At the vdW-DF2 level, ReNi₈ (I4/mmm) shows an electronic DOS in a window of about ±0.2 eV centered on the Fermi energy of 1.421 states/eV per atom.